We ran PBE+D3(BJ) on orthorhombic tungsten hafnium selenide (WHf3Se8) in Pmm2, no. 25 and found that its formation energy is -0.95 eV per atom.